InGaZnO$_4$ in the amorphous phase, O atom (bonded to 3 Ga; 3.01 Å from the defect) at interstitial H (charge -1; as H on metal; nearest metals Zn at 1.6 Å, In at 1.9 Å, Zn at 2.6 Å, Ga at 3.0 Å and In at 3.3 Å) / LAK on r2SCAN geometries (remark: such values missed their lab check; a learned potential made the glass; usually not the lowest form at this charge) / ¹⁷O quadrupole coupling constant (C_Q): 4.83 MHz